First-principles data

- CsMnFeSe₃ (Ama2): r²SCAN+rVV10 total magnetic moment per atom 0.00 μB/atom